{"compound": "CaBi2O4", "space_group": "#12", "system": "(001) facet, t_film = 12.2 Å", "method": "HSE06", "electron affinity [eV]": 3.03}
{"compound": "Mg3BN3", "space_group": "P4/mmm", "system": "(110) surface, 8.7 Å film", "method": "mTASK", "electron affinity [eV]": 0.89}
{"compound": "Ga3PAs2", "space_group": "#5", "system": "(100) facet, t_film = 17.8 Å", "method": "LDA", "electron affinity [eV]": 4.36}
{"compound": "tetragonal potassium borohydride", "system": "(100) facet, t_film = 4.6 Å", "method": "SG4", "electron affinity [eV]": 1.03}